Calculated properties

Calculations on the transition state of the gas-phase ligand exchange Co(acac)2 + SiH2I2 → Co(acac)I + SiH2IOC(CH3)(CHC(CH3)(O)) (quartet path, step 2 of 2; acac: acetylacetonate) with ωB97X-D3(BJ) yield a Co-O distance (bond that the reaction breaks) of 1.99 Å, a Co-O Mayer bond order (bond that the reaction breaks) of 0.55, a Si-I distance (bond that the reaction breaks) of 2.71 Å, a Si-I Mayer bond order (bond that the reaction breaks) of 0.70, a Co-I distance (bond that the reaction forms) of 2.63 Å and a Co-I Mayer bond order (bond that the reaction forms) of 0.58.